First-principles data

HSE06+D3(BJ) predicts that C14H14N4O4 (space group No. 2) (+3% biaxial strain in the (001) plane, other dimensions held) (remark: doubtful) has an average electron effective mass of 3.07 m₀.
mBEEF predicts that TaTiMoPd (space group P4mm) (on the lattice of HfTiMoPd) has a mean density of states in a window of roughly ±0.2 eV centred on EF of 0.754 states/eV per atom and a mean Fermi velocity ⟨vF⟩ of 3.554 10⁵ m/s.